DFT results

Crystal	Case	Theory	Remark	Result
Si$_2$N$_2$O film on the Si(001) substrate	N vacancy (charge 0; spin moment 1 μB; 2.7 Å into the amorphous Si2N2O from the interface; nearest its centre are O at 0.7 Å, Si at 1.9 Å and Si at 2.1 Å) in a stack	PBEsol on HSE06 geometries	atoms' shifts narrowly missed their lab check; one small model of the interface; atoms move off their sites	initial-state shift in the 1s binding energy of one oxygen atom caused by the defect centered 3.2 Å away -0.01 eV; initial-state shift in the 1s binding energy of one nitrogen atom caused by the defect centered 3.4 Å away -0.07 eV; initial-state shift in the 2p binding energy of one silicon atom caused by the defect centered 3.4 Å away 0.05 eV; initial-state shift in the 2p binding energy of one silicon atom caused by the defect centered 3.5 Å away 0.00 eV
amorphous HfO2 on amorphous InGaZnO4	Ga vacancy with added 2 H (charge -1; 4.0 Å into the amorphous InGaZnO4 from the interface; nearest its centre are In at 0.4 Å, O at 2.0 Å and O at 2.1 Å) in a stack	PBEsol on HSE06 geometries	atoms' shifts narrowly missed their lab check; one small model of the interface; includes a wider rearrangement of the stack; the passivant doesn't stay bonded at the defect	defect-induced initial-state O 1s binding-energy shift for one atom 3.7 Å from the defect center (lower-valued of 2 site types at that distance) -0.58 eV; defect-induced chemical shift of the oxygen 1s binding energy (initial state, one atom, higher-valued of 2 environments at 3.7 Å from the defect centre) 0.15 eV; initial-state shift in the 1s binding energy of one oxygen atom caused by the defect centered 3.8 Å away 0.93 eV; defect-induced initial-state In 3d binding-energy shift for one atom 3.9 Å from the defect center (lower-valued of 2 site types at that distance) -0.24 eV; defect-induced chemical shift of the indium 3d binding energy (initial state, one atom, higher-valued of 2 environments at 3.9 Å from the defect centre) 0.20 eV; initial-state shift in the 2p binding energy of one zinc atom caused by the defect centered 4.0 Å away 0.03 eV